With MACE-MPA-0 (machine-learned potential), we obtain for G-phase MnAl₁₂ (-0.75% uniaxial strain along [111]) an energy relative to the unstrained structure of 0.341 meV per atom and a uniaxial stress σ (positive in tension) of -0.934 GPa.
Calculations on C16H10HgN4S4 (C2) (-0.8% biaxial strain in the (001) plane) with rVV10 yield an energy relative to the unstrained structure of 0.009 meV per atom and an average of the two in-plane principal stresses (tension taken as positive) of -0.209 GPa.